DFT results

Cu₃MgB (Amm2) was studied in SCAN, where its density of states within about 0.2 eV of the Fermi level equals 0.343 states/eV per atom.
GaTlLi₂Te₄ (I4̄) (-1% uniaxial strain along [001]) was studied in DFT-HSE06, where its calculated smallest direct gap equals 1.746 eV.